First-principles data

[rev-vdW-DF2] AlH2(dmap) adsorbed on Al-terminated θ-CuAl2(001), dmap: 1-dimethylamino-2-propoxide: C–O bond distance in the adsorbate = 1.44 angstrom, Al–N bond distance in the adsorbate = 2.11 angstrom, longest C-N bond length in the adsorbate = 1.49 angstrom, longest Al-H bond length in the adsorbate = 1.84 angstrom